First-principles data

According to GGA-PBEsol, the (001) surface of CuAu₂ (C2/c, No. 15) (9.1 Å film) has a density of electronic states g(E) within roughly 0.2 eV on either side of the Fermi level of 0.289 states/eV per atom.